HfTi4MnNi6 (P-3m1, No. 164) | GGA-PBE | magnetization M 0.01 μB/atom
Ru2Co3Zn5 (P-6m2, No. 187) | GGA-PBE | magnetization M 0.32 μB/atom
Sr2MgIrO6 (Fm-3m, No. 225), (001) biaxial strain, ε = -2.4% | GGA-PBE (remark: not the ground state) | magnetization M 0.18 μB/atom
La10MnGa3 (P63/mmc) | GGA-PBE | magnetization M 0.12 μB/atom